[PBEsol] Pt in Fm3̄m, unsupported Ø 0.73 nm nanowire with [111] axial orientation, made, 19 atoms per unit cell: maximum atomic magnetic moment = 0.53 Bohr magnetons, lowest signed atom-resolved magnetic moment (positive along the largest moment) = 0.08 Bohr magnetons, Σμ_i over all atoms in the 19-atom cell = 2.87 Bohr magnetons
[RPBE on rescaled r²SCAN geometries] Al3Ti in I4/mmm, free-standing 0.61 nm diameter [001] nanowire, D022 structure, 16 atoms per repeat, as Al12Ti4 (remark: partly reconstructed from the ideal cut): maximum atomic magnetic moment = 1.08 Bohr magnetons, lowest signed atom-resolved magnetic moment (positive along the largest moment) = -0.56 Bohr magnetons, Σμ_i over all atoms in the 16-atom cell = 1.72 Bohr magnetons
[PBEsol on rescaled r²SCAN geometries] NTi in Fm3̄m, isolated 1.83 nm thick (111) slab, 15-atomic-layer slab with two Ti-terminated surfaces: maximum atomic magnetic moment = 0.41 Bohr magnetons, lowest signed atom-resolved magnetic moment (positive along the largest moment) = -0.05 Bohr magnetons, Σμ_i over all atoms in the 15-atom cell = 0.74 Bohr magnetons
[r2SCAN] Cu in Fm3̄m, brittle cleavage along a (111) sheet of Fe solutes occupying Cu lattice sites, Fe coverage 4.52 atoms nm⁻² or 1 per 4 primitive 1×1 cells, no net cell charge, cleavage through a 2.06 Å interlayer gap: largest site magnetic moment with the two halves pulled rigidly apart by 2.2 Å = 3.12 Bohr magnetons, maximum atomic moment m_max in the large-separation limit of rigid cleavage = 3.15 Bohr magnetons
[RPBE on rescaled r²SCAN geometries] NTa in P6̄m2, isolated 0.43 nm thick (0001) slab, 3-atomic-layer slab with two Ta-terminated surfaces (remark: functionals differ widely on its moments): maximum atomic magnetic moment = 0.11 Bohr magnetons, lowest signed atom-resolved magnetic moment (positive along the largest moment) = 0.00 Bohr magnetons, Σμ_i over all atoms in the 3-atom cell = 0.22 Bohr magnetons
[r2SCAN] Rh in Fm3̄m, isolated 0.67 nm thick (110) slab, 5 atomic layers thick, top surface covered by an ordered nitrogen overlayer at 9.8 atoms nm⁻² (remark: magnetic here, unlike the bulk, perhaps spuriously; functionals differ widely on its moments): maximum atomic magnetic moment = 0.65 Bohr magnetons, lowest signed atom-resolved magnetic moment (positive along the largest moment) = -0.02 Bohr magnetons, Σμ_i over all atoms in the 6-atom cell = 1.30 Bohr magnetons
[PBEsol] Co in P6₃/mmc, brittle cleavage along a (0001) sheet of Zn solutes occupying Co lattice sites, Zn coverage 4.78 atoms nm⁻² or 1 per 4 primitive 1×1 cells, no net cell charge, cleavage through a 1.98 Å interlayer gap: largest site magnetic moment with the two halves pulled rigidly apart by 0.25 Å = 1.67 Bohr magnetons, largest site magnetic moment with the two halves pulled rigidly apart by 0.45 Å = 1.71 Bohr magnetons, largest site magnetic moment with the two halves pulled rigidly apart by 0.53 Å = 1.72 Bohr magnetons, largest site magnetic moment with the two halves pulled rigidly apart by 0.65 Å = 1.73 Bohr magnetons, largest site magnetic moment with the two halves pulled rigidly apart by 0.9 Å = 1.74 Bohr magnetons, largest site magnetic moment with the two halves pulled rigidly apart by 1.4 Å = 1.76 Bohr magnetons
[PBEsol on rescaled r²SCAN geometries] CoSi in P2₁3, unsupported Ø 0.42 nm nanowire with [110] axial orientation, made, Co₄Si₄ per period, 8 atoms in total (remark: partly reconstructed from the ideal cut): maximum atomic magnetic moment = 1.40 Bohr magnetons, lowest signed atom-resolved magnetic moment (positive along the largest moment) = -0.02 Bohr magnetons, Σμ_i over all atoms in the 8-atom cell = 4.11 Bohr magnetons